Within r2SCAN+rVV10, C18H13Cl2N3OS (space group #2) is found to have an electron mass (at 6° from a) of 4.2 m_e, an electron mass (at 20° from [011]) of 36 m_e and an electron mass (at 27° from [11−1]) of 45 m_e. Within r²SCAN, HfOsSi (space group #189) is found to have a reflectance (450 nm) of 51 %, a reflectance (550 nm) of 45 %, a reflectance (633 nm) of 39 % and a reflectance (650 nm) of 40 %. Hf2Ni3IrSi4 (space group #115) was studied in r²SCAN, where its interband ε2 (3 eV) equals 16 and its interband ε2 (5 eV) equals 8.8. Zn7(SO4)2(OH)10 (space group #2) was studied in r²SCAN, where its energy above hull equals 0.0 meV/atom, its cohesive energy equals 3.85 eV/atom and its density equals 3.80 g/cm³.